Task: estimate the MACE-MPA-0 (machine-learned potential) result for HfAl2Si (I-4m2).
Answer: E_form -0.36 eV atom⁻¹

Task: estimate the PBEsol result for WTaNbAl9 (Fmm2).
Answer: E_form -0.29 eV atom⁻¹

Q: What does HSE06 give for AgAuPb4 (P4/mmm)?
A: The E_form is 0.04 eV atom⁻¹.

Task: estimate the LDA result for Pb2Sb2O4BrCl (Amm2).
Answer: E_form -1.40 eV atom⁻¹